First-principles data

bare TiN(100), MoCl5 adsorbed on a full inhibitor layer of 1-octanethiol (bound by OctSH → C8H17S* + ½ H2; 5.6 per nm²), less one molecule per cell,, 1.78 nm² cell, gas at 10 Pa / transition-state theory on optB88-vdW//r2SCAN+rVV10 (remark: not checked against measurements; the adsorbed precursor is ionized, so this holds only at about one per cell; the reference layer relaxed to a lower form; with estimated vibrations) / base-10 logarithm of the equilibrium fractional coverage of the intact adsorbate at 400 °C, without reactions: -5.3
chlorinated monoclinic HfO2(-111) surface with 2.3 terminal and 6.9 bridging Cl atoms per nm², aniline adsorbed, 1.31 nm² cell, gas at 10 Pa / transition-state theory on ωB97M-V//r2SCAN+rVV10 (remark: not checked against measurements; includes the strain of a crowded layer) / base-10 logarithm of the equilibrium fractional coverage of the intact adsorbate at 250 °C, without reactions: -6.8